Li2AuCuCd4 (R3m) was studied in PET-OMAD-S (machine-learned potential), where its formation energy equals -0.20 eV/atom.
Within r2SCAN, Pb$_{3}$HfTi$_{2}$O$_{9}$ (Pmm2) is found to have a formation energy of -2.61 eV/atom.
Within optB88-vdW, HfZr$_{5}$N$_{6}$ (P-6m2) (remark: doubtful: it includes the strain energy of another functional's geometry) is found to have a formation energy of -1.98 eV/atom.
Within PBE+D3(BJ), HfTaSSe$_{3}$ (P3m1) is found to have a formation energy of -1.11 eV/atom.
Within PBE, Sn$_{2}$C$_{3}$Si$_{3}$ (P3m1) is found to have a formation energy of 0.56 eV/atom.
Within PBEsol, CSi7 (P3m1) is found to have a formation energy of 0.23 eV/atom.
rhombohedral Cr$_{2}$Se$_{3}$ (R-3) was studied in PBE, where its formation energy equals -0.53 eV/atom. Measurements on Cr2Se3 (γ) find a formation enthalpy of -246.7 kJ/mol (298.15 K, from Gibbs energy at 453 K and calorimetric entropies, electrochemical cell).
Within WC, In$_{2}$SbP (P-4m2) is found to have a formation energy of -0.09 eV/atom.
TiNbB4 (P6/mmm) was studied in WC, where its formation energy equals -0.99 eV/atom.
KLiTa$_{2}$O$_{6}$ (R32) was studied in MACE-MPA-0 (machine-learned potential), where its formation energy equals -2.78 eV/atom.
Within MACE-MPA-0 (machine-learned potential), TiCoCu$_{2}$ (Pmmm) is found to have a formation energy of 0.00 eV/atom.
YPb2NbO6 (Amm2) was studied in LDA (remark: doubtful: it includes the strain energy of another functional's geometry), where its formation energy equals -2.57 eV/atom.
Tb$_{6}$Co$_{2}$Sn (Immm) was studied in PBE, where its formation energy equals -0.32 eV/atom.
A sheet of Sb2O3 was studied in PBE, where its formation energy equals -1.01 eV/atom.
Within PET-MAD-S 1.6 (machine-learned potential), cubic K$_{2}$SeBr$_{6}$ is found to have a formation energy of -1.14 eV/atom.
Ag$_{6}$AlSn (Pmm2) was studied in MACE-MPA-0 (machine-learned potential), where its formation energy equals -0.03 eV/atom.